Calculated properties

## pyrophanite (MnTiO₃)
SCAN results
direction-averaged hole mass mh (harmonic mean): 2.558 m_e
largest on-site spin moment: 4.405 Bohr magnetons
expt.: ordered moment 4.55 μB (I, for Mn, neutron diffraction)